Simulation summary

Crystal; Case; Functional; Remark; ΔE_seg for the most stable segregation site, bulk Ru substitutional reference (negative = attractive) [eV]
Ag at the Σ7 (0001) twist grain boundary in hcp Ru; one segregated atom for every 1.33 nm² of boundary; r²SCAN; this method missed its lab check; -0.76
manganese segregated at the Ru(0001)∥TiN(001) coincidence interface; area per solute 1.01 nm², supercell with 16:11 surface cells, rotation angle 4.3°, in-plane strains in TiN of 3.1% and -0.2%; r²SCAN; "not checked against measurements; an idealized interface, with no sites tried inside the TiN"; -0.51